Calculated properties

## N$_{2}$SiZn [P3m1, no. 156]
PBE results
incompressibility: 155 GPa

## Si$_{5}$Sn [P3m1, no. 156]
LDA results
incompressibility: 84 GPa

## Al$_{2}$GaInO$_{6}$ [P-3m1, no. 164]
MACE-MPA-0 (machine-learned potential) results
incompressibility: 188 GPa

## In4P3As [Cm]
PET-OMat-S (machine-learned potential) results
incompressibility: 55 GPa